When Hf3ZrO8 (space group #115) (-1.5% biaxial strain in the (100) plane, other dimensions held) is calculated with DFT-PBEsol, the calculated direct gap E_g,dir is 4.182 eV.
When ZrPtSi2 (space group #26) (-1% uniaxial strain along [010]) is calculated with DFT-PBEsol, the a is 3.067 Å, the unit cell dimension b is 6.851 Å, the unit-cell parameter c is 6.164 Å, the ρ_calc is 8.782 g cm⁻³, the mean nearest-neighbor separation is 2.547 Å and the minimum first-shell coordination distance d_min of Si is 2.459 Å.
When Pb2ZrTiO6 (PZT 50/50) (space group #123) is calculated with DFT-PBE, the hole effective mass (harmonic mean over directions) is 0.458 m₀.
We ran DFT-PBE on BaSrZr2O6 (space group #123) (-2.4% biaxial strain in the (110) plane) and found that its a is 4.191 Å, its unit-cell parameter c is 8.208 Å, its ρ_calc is 5.803 g cm⁻³, its mean nearest-neighbor separation is 2.234 Å, its minimum first-shell coordination distance d_min of Ba is 2.902 Å and its longest Ba–neighbour distance in the first coordination sphere is 3.023 Å.